Calculated properties

With r²SCAN, we obtain for Sr$_{4}$In$_{2}$Ge$_{2}$BiAs (Pm) (remark: doubtful: it includes the strain energy of another functional's geometry) an E$_{f}$ of -0.78 eV per atom.
Calculations on VAg$_{3}$Se$_{4}$ (Imm2) with BEEF-vdW yield a net magnetization of 0.06 μB/atom.